## Ru at the coincidence interface of Ir(111) with O-terminated α-quartz SiO2(0001), one solute atom per 0.83 nm², matched at 13:4 surface cells, rotated by 13.9°, SiO2 strained by -0.4% and -0.4%
RPBE results
remark: the same calculation in r2SCAN missed its lab check; an idealized interface, with no sites tried inside the SiO2; the partner has distorted; the fracture surfaces are metastable; the bare oxygen-rich face may have a lower form
Δ(2γ_int) per solute atom in the Rice-Wang model, solute on the Ir fracture surface (negative = embrittling): 0.25 eV

## the reaction MoOBr2* → MoBr2* + O* on Mo(111)
harmonic transition-state theory on optB88-vdW//rev-vdW-DF2 results
remark: the same calculation in rev-vdW-DF2 missed its lab check on barriers
log10 of the forward rate coefficient in s⁻¹ at 200 °C: 7.8
log10 of the forward rate coefficient in s⁻¹ at 300 °C: 8.7
log10 of the forward rate coefficient in s⁻¹ at 400 °C: 9.4
common logarithm of the rate constant of the back reaction in s⁻¹ per site, at 300 °C and unit coverages: 8.2

## the reaction Al(CH3)3* + TaCl5* → Al(CH3)3Cl* + TaCl4* on Al-terminated Al3Ta(110)
RPBE//rev-vdW-DF2 results
remark: this method puts whole depositions too far uphill; the program warned about an electronic state
energy change of the surface reaction, each species adsorbed on its own: -0.80 eV

## wurtzite gallium mononitride, boron–vacancy defect pair (B(Ga)–Va(Ga)), M_tot = 2 μ_B at q = -1, M_tot = 1 μ_B at q = -2
DD-r2SCAN results
remark: from an extrapolated curve; such barriers missed their lab check, and real ones can be far lower
classical activation energy for electron capture at charge -1, from the CC diagram: 0.30 eV
hole capture barrier Eb (classical, CCD, initial charge state q = -2): 1.31 eV

## ionizing collision of an electron with a free MgHCl molecule producing MgH + Cl⁺ + 2e
r2SCAN-D4//ωB97X-D3(BJ) results
remark: not checked against measurements
thermodynamic threshold energy at 0 K: 17.84 eV

## N2 on the (211) surface of iridium precovered with 11.0 fluorine atoms per nm², simulation cell of 1.09 nm² in the surface plane
rev-vdW-DF2 results
remark: the layer rearranges into a higher form than its reference, and a lower one may exist
net QTAIM charge on the adsorbate: 0.00 e
ΔΦ (after minus before adsorption): -0.16 eV
highest harmonic vibrational frequency of the adsorbate: 2239 cm⁻¹

## amorphous Al2O3 with 7.2 F/nm², reaction Al* + 3 F* + Al(CH3)3(g) → Al vacancy + AlF2(CH3)(g) + AlF(CH3)2(g) at a top Al atom (originally bonded to 2 O and 2 F), lateral cell area of 1.11 nm²
r2SCAN+rVV10 results
remark: this method missed its lab check on which materials etch; one patch of a glass that a learned potential made; the surface is metastable, as it has a lower form
overall reaction energy, normalized per atom removed: 2.92 eV

## freestanding HfO2 membrane with (001) faces and 8 cation layers, derived from the tetragonal P42/nmc polymorph, hkl in the 3.6 × 3.6 × 5.2 Å cell setting, 2 H2O/25 Å² adsorbed on each face
r2SCAN on r2SCAN+rVV10 geometries results
remark: not checked against measurements; it may have no barrier to the lower form; sensitive to the arrangement of H; only metastable
magnitude of the vacuum-level step across the film: 0.00 eV

## nickel disilicide (#225), isolated 4.97 nm thick (111) slab, 48 atomic planes, Si termination top and bottom, bulk-truncated d12(Si–Ni) = 0.78 Å, 300 K, I ∥ [1-21]
r2SCAN results
remark: not checked against measurements
ballistic conductance per unit width for a Fermi level shift of -0.2 eV: 27.0 G₀/nm
ballistic conductance per unit width for a Fermi level shift of -0.1 eV: 29.5 G₀/nm
ballistic conductance per unit width for a Fermi level shift of +0.1 eV: 32.0 G₀/nm
ballistic conductance per unit width for a Fermi level shift of +0.2 eV: 35.1 G₀/nm

## H2O* + F* → HF* + OH* on Cu(111)
r2SCAN+rVV10//rev-vdW-DF2 results
remark: the same calculation in rev-vdW-DF2 missed its lab check; a lower minimum lies just before the saddle; the top lies below the separated reactants or products
activation energy relative to the separately adsorbed reactants: 0.32 eV

## ZrF4(s) (C2/c), etch reaction ZrF4(s) + 2 Hdmae(g) → ZrF2(dmae)2(g) + 2 HF(g) (dmae = 2-dimethylaminoethoxide)
rev-vdW-DF2//r2SCAN+rVV10 results
remark: only r2SCAN+rVV10 has a lab check's verdict
overall reaction energy, normalized per atom removed: 1.75 eV

## gaseous Rh(OMe)3, name: trimethoxorhodium
r2SCAN-D4//ωB97X-D3(BJ) results
remark: not checked against measurements
vertical ionization potential: 8.03 eV
adiabatic ionization energy: 7.60 eV
vertical electron affinity: 0.49 eV
adiabatic EA: 1.60 eV
vertical detachment energy of the anion: 2.19 eV

## an O vacancy with added H near the interface of amorphous HfO2 on amorphous InGa3Zn2O8, 0.7 Å into the amorphous InGa3Zn2O8 from interface 1
TASK results
remark: one site in one model; shallow levels aren't counted; the passivant doesn't stay bonded at the defect; its depth differs with its charge
stable charge state at the a-InGa3Zn2O8 VBM: 3 e
stable charge state at the CBM of amorphous InGa3Zn2O8: 1 e

## gaseous GeCl2(OMe2), name: dichloro(dimethyl ether)germanium
PBE0-D3(BJ)//ωB97X-D3(BJ) results
remark: not checked against measurements
vertical ionization potential: 9.24 eV
adiabatic ionization energy: 8.57 eV
EA_ad (anion is a loosely bound fragment complex): 1.11 eV
vertical photodetachment energy of the anion (loosely associated fragments): 1.90 eV

## bare (111) face of rhodium, aniline adsorbed, lateral cell area: 0.99 nm²
optB88-vdW//r2SCAN+rVV10 results
remark: not checked against measurements; its electronic state is in doubt; r2SCAN+rVV10's magnetism here may be an artefact
molecular adsorption energy, E(surface + molecule) − E(surface) − E(molecule): -2.62 eV

## aqueous [Co(CH4N2S)(H2O)5]²⁺, octahedral, quartet, ligand bound by 1 S; ligand, in any protonation state: thiourea
B3LYP-D4/C-PCM with no outer waters results
Co–S(ligand) distance: 2.430 angstrom
r_min(Co–O_water): 2.133 angstrom
longest Co–water bond distance: 2.158 angstrom

## aqueous-phase ligand substitution step [MoO4]²⁻ + C3H6O3 ⇄ [MoO3(C3H4O3)]²⁻ + H2O, ligand, in any protonation state: L-lactate
PBE0-D3(BJ)/SMD//B3LYP-D4 with 12 explicit outer waters results
remark: not checked against measurements, and ωB97M-V/SMD's mean absolute error on binding constants is 1.8 log units
log Keq at 25 °C: 2.7

## low-cristobalite SiO2(101) with 4.9 single silanol groups per square nanometre, reaction O-SiMe2(NMe2)* + NH2 → O-SiMe2(NMeCH2)* + NH3 (hydrogen abstraction by a radical; following O-H* + SiMe2(NMe2)2 → O-SiMe2(NMe2)* + HNMe2; the grafted Si is bonded to one O of the surface), 1.63 nm² slab cell
rev-vdW-DF2//r2SCAN+rVV10 results
remark: not checked against measurements
adsorption energy before reaction, E(adsorbed) − E(separated): -0.16 eV
reaction energy from separated reactants to separated products: -0.68 eV
energy change from separated reactants to products still adsorbed on the surface: -0.85 eV
energy of desorption of the gaseous product: 0.17 eV

## Si2N2O (Cmc21), C on N's site next to a vacancy of O, charge 0, spin 1/2, about C1 symmetry, nucleus: Si with 1 O at 1.63 Å, 2 N at 1.72 to 1.73 Å and 1 C at 1.81 Å, 1.81 Å from the atom with the most spin
PBEsol on HSE06 geometries results
Voronoi atomic spin population ρ: 0.019 electrons

## antiparallel PtSe2 bilayer at the midpoint of the sliding path from AbC AcB to AbC BaC, out-of-plane pressure of 8 GPa, stacking labeled bottom to top, anions in uppercase
rev-vdW-DF2 results
remark: not checked against measurements; sensitive to the choice of valence shells
enthalpy relative to the AbC AcB stacking configuration: 98.26 meV per unit cell
interlayer distance between facing atomic planes: 2.406 angstrom

## tetragonal (P42/nmc) HfO2 with Sc on 3.12% of the cation sites and Nb on 3.12% of the cation sites, stress-free, one quasi-random Hf30ScNbO64 cell
r2SCAN+rVV10 results
remark: not checked against measurements
one third of the trace of the optical dielectric tensor: 4.81

## HOCl + Ge(OH)2(GeH3)2 → HCl + Ge(OH)2(GeH3)(OGeH3) (in water), undissociated solutes at 1 mol L⁻¹ in pure water, no explicit solvent molecules
r2SCAN-D4/SMD//B3LYP-D4 results
remark: checked against only a few measurements
Gibbs free energy of reaction at 25 °C: -291.6 kJ/mol

## gas-phase reaction Si(CF3)(NMe2)3 → Si(CF3)(NMe2)2 + NMe2
a collision-limit estimate on ωB97M-V//PBE0-D3(BJ) results
remark: not checked against measurements
common logarithm of an upper bound on the high-pressure-limit rate constant in s⁻¹ at 200 °C: -26.2
common logarithm of an upper bound on the high-pressure-limit rate constant in s⁻¹ at 300 °C: -18.1
common logarithm of an upper bound on the high-pressure-limit rate constant in s⁻¹ at 400 °C: -12.5

## SiH2Cl2* → SiHCl2* + H* on Si/Ti-terminated Ti5Si3(0001)
RPBE//rev-vdW-DF2 results
remark: its magnetic state may differ from rev-vdW-DF2's; the program warned about an electronic state; the saddle has no imaginary mode on a rigid slab; it probably has a faster way to split
forward activation barrier from the adsorbed reactant: 0.44 eV

## Sr–Tc pair (neutral atoms, isolated), b = 0 trajectory on the lowest electronic state found, as a function of relative translational energy
scalar-relativistic MP2 results
remark: not checked against measurements; far from CCSD(T), as second order isn't enough
r_min(E = 10 eV): 1.604 angstrom

## amorphous InGaZnO4 of low density (5.24 g/cm³), O atom (bonded to 3 In; 3.85 Å from the defect) at interstitial H (charge +1; as a hydroxyl; nearest metals In at 2.8 Å, Zn at 2.9 Å, In at 3.0 Å, Zn at 3.0 Å and In at 3.1 Å)
r2SCAN results
remark: not checked against measurements; a learned potential made the glass; includes a lasting rearrangement of the glass; without the cell's charged background, about 0.2 eV higher per unit of positive charge; with the core hole its sign may differ
initial-state chemical shift of the O 1s binding energy from its mean in the defect-free film: -0.25 eV
O 1s binding energy shift without final-state effects, relative to the same atom in the absence of the defect: -0.18 eV

## aluminium nitride (#186), Al primary knock-on atom (PKA), WZ, PKA coordinated by 4 N, 192 atoms, 0 K, [0.91 -0.22 -0.69 -1] recoil, 48° to a PKA→bonded neighbor vector, impact parameter b = 0.9 Å for N 4.3 Å downrange, single run, E_PKA = 42.8 eV
PBEsol on r2SCAN geometries results
remark: not checked against measurements
stored energy of the relaxed damage: 10.88 eV

## zinc-blende Si0.5Ge0.5 (#216), carbon–hydrogen defect pair (C(Si)–H(i)), an ordered alloy, charge 0, spin 1/2, about C3v symmetry, nucleus: Ge with 4 Si at 2.39 to 2.40 Å, 3.65 Å from the atom with the most spin, mean of 3 alike
PBEsol on HSE06 geometries results
Voronoi atomic spin population ρ: 0.032 electrons

## Ni(dmap)2 adsorbed on Ni/Si-terminated NiSi(111), dmap: 1-dimethylamino-2-propoxide
rev-vdW-DF2 results
remark: some starts fell apart, so it may be short-lived
adsorption zero-point energy difference, adsorbed minus free state: -0.01 eV
net QTAIM charge on the adsorbate: -0.94 e
adsorption-induced work function change at a coverage of one adsorbate per 1.54 nm²: -1.71 eV
highest harmonic vibrational frequency of the adsorbate: 3080 cm⁻¹

## Si(100)-(2×1):H with one H per dimer atom, reaction Si-H* + SiCl4 → Si-Cl* + SiHCl3, cell footprint 1.18 nm², gas pressure set to 10 Pa
transition-state theory on ωB97M-V//r2SCAN+rVV10 results
remark: r2SCAN+rVV10 missed its lab check on sticking probabilities
log10 of the net rate per site in s⁻¹ at 150 °C, for this reaction in the absence of competing ones: -16.9
log10 of the net rate per site in s⁻¹ at 250 °C, for this reaction in the absence of competing ones: -13.6
log10 of the net rate per site in s⁻¹ at 350 °C, for this reaction in the absence of competing ones: -11.3
log10 of the net rate per site in s⁻¹ at 450 °C, for this reaction in the absence of competing ones: -9.7

## Si dangling bond (Si_2Ge≡Si•) near the interface between nitrided SiO2 and Si0.75Ge0.25(110) strained to the Si lattice, 0.9 Å into the Si0.75Ge0.25 from interface 2, total charge 0, reaction: Si• + H2 → Si-H + H
r2SCAN+rVV10 results
remark: one path at one site in one model; the released atom ends up bonded, not free; the same calculation in HSE06 missed its lab check
initial-state energy relative to the isolated neutral dangling bond and gas-phase H2: -0.13 eV
apparent activation energy relative to the separated neutral dangling bond and gas-phase H2: 0.78 eV
final-state energy relative to the isolated neutral dangling bond and gas-phase H2: 0.21 eV
E(separated products) − E(separated reactants): 1.21 eV

## the gas-phase reaction AlCl2(acac) → AlCl2 + acac, acac: acetylacetonato
ωB97M(2)//PBE0-D3(BJ) results
remark: not checked against measurements
BDE_298: 586.0 kJ/mol